formula, space group, system, functional, remark, result
Ba2AgTeO6, "I4/m, no. 87", -, DFT-HSE06, with a line 100% as strong at 603 cm⁻¹, HSE06 frequency of the most intense IR mode 342 cm^-1
Sc5NbRu6, "Immm, no. 71", -, DFT-r2SCAN, -, mean atomic volume 16.2 Å3/atom
AgZn2F5, "Cmcm, no. 63", -, DFT-r2SCAN, -, formation enthalpy -2.21 eV atom⁻¹
Hf2Te3, R-3, -, r2SCAN+rVV10, -, current spin polarization (I_maj − I_min)/(I_maj + I_min) 0.00 %; r.m.s. velocity on the Fermi surface 4.59 10⁵ m/s; min. plasma freq. over all directions 0.78 eV; resistivity × mean free path (ρλ) 32.0 10⁻¹⁶ Ω m²; ρλ along the best axis 22.1 10⁻¹⁶ Ω m²; resistivity times electron mean free path along the axis where the product is largest 300.2 10⁻¹⁶ Ω m²
SnNb2O6, C2/c, -, DFT-r2SCAN, -, "lattice thermal conductivity along the a axis at 300 K from the Boltzmann transport equation with r2SCAN 2.16 W/mK; phonon thermal conductivity along b at 300 K from r²SCAN Boltzmann transport calculations 2.34 W/mK; c-axis lattice thermal conductivity at 300 K from the Boltzmann transport equation with r2SCAN 2.86 W/mK; r2SCAN BTE mean free path Λ50 at 50% thermal conductivity accumulation at 300 K 12.1 nm; lattice contribution to the thermal conductivity at 300 K (directional average, single isotope per element, r2SCAN + BTE) 2.46 W/mK; four-phonon scattering rate of heat-carrying phonons normalized to their total rate at 300 K (Boltzmann equation, r2SCAN functional) 16.3 %"
Hg3ZnTe4, I-42m, (110) surface, DFT-r2SCAN, -, surface formation energy 0.19 J/m^2
skutterudite Sn3Ir2S3, -, -, "derived from AMSET without the carriers' screening of phonons (r2SCAN's bands fitted to HSE06's, with spin-orbit coupling), and from the phonons' Boltzmann equation (r2SCAN)", -, "ZT_max (p-type, T = 600 K, κph scaled from 300 K) 0.091"
Ba12Pd5Cu, "C2/m, no. 12", -, r2SCAN+rVV10, -, net spin moment 0.00 Bohr magnetons per atom
CoBe2, "I4/mmm, no. 139", -, DFT-r2SCAN, -, shear elastic modulus 125 GPa; E-modulus 304 GPa
Fe3Al2B2, "Cmmm, no. 65", -, DFT-r2SCAN, the magnetic order is undecided, maximum magnetic moment on an individual atom 1.78 μB; magnetisation μ0M 0.00 T; absolute DOS spin polarization at EF 0.00 %; energy change from FM to the most stable non-FM ordering -1 meV per magnetic atom
BaCuTeF, "P4/nmm, no. 129", -, DFT-r2SCAN, -, formation enthalpy -2.14 eV atom⁻¹
In2TeSe, "R3m, no. 160", "gap: G0W0, wavelength: 589, thickness: 500", G0W0@r2SCAN (with r2SCAN's spin-orbit coupling added), -, theoretical Eg (with SOC) 0.96 eV; theoretical offset of the smallest direct gap above the band gap in the presence of spin-orbit interaction 0.01 eV